Computed values

crystal, space group, theory, remark, result
monoclinic CoThCl6, "P2_1/c, no. 14", r²SCAN+U, the magnetic order is undecided, maximum local moment m_max 2.69 μ_B; magnetization 0.16 T; E(lowest non-FM order) − E(FM) 0.0 meV per magnetic atom
cubic Cr3Co2SiC, "Fd-3m, no. 227", DFT-PBEsol, -, maximum local moment m_max 0.67 μ_B; magnetization 0.38 T; spin polarization ratio at the Fermi energy (absolute value) 12 %; E(lowest non-FM order) − E(FM) 9 meV per magnetic atom
tetragonal Rh3Si, "I-4, no. 82", DFT (r2SCAN), the magnetic order is undecided, maximum local moment m_max 0.25 μ_B; magnetization 0.12 T; spin polarization ratio at the Fermi energy (absolute value) 3 %; E(lowest non-FM order) − E(FM) 0.9 meV per magnetic atom
orthorhombic OsSb2O7, "Pnma, no. 62", r²SCAN+rVV10, -, maximum local moment m_max 0.81 μ_B; magnetization 0.00 T; E(lowest non-FM order) − E(FM) -170 meV per magnetic atom
Co2Mo5N8, P2/c, DFT (r2SCAN), -, maximum local moment m_max 2.26 μ_B; magnetization 0.00 T; spin polarization ratio at the Fermi energy (absolute value) 0.00 %; E(lowest non-FM order) − E(FM) -67 meV per magnetic atom
ScCo3B2, P6/mmm, DFT (r2SCAN), -, maximum local moment m_max 0.55 μ_B; magnetization 0.00 T; spin polarization ratio at the Fermi energy (absolute value) 0.00 %; E(lowest non-FM order) − E(FM) -12 meV per magnetic atom
monoclinic Fe3O5, "C2/c, no. 15", r²SCAN+U, -, maximum local moment m_max 3.89 μ_B; magnetization 0.57 T; spin polarization ratio at the Fermi energy (absolute value) 100 %; E(lowest non-FM order) − E(FM) -143 meV per magnetic atom
orthorhombic CrTiF7, "C222_1, no. 20", r²SCAN+U+rVV10, -, maximum local moment m_max 2.40 μ_B; magnetization 0.00 T; E(lowest non-FM order) − E(FM) -3.9 meV per magnetic atom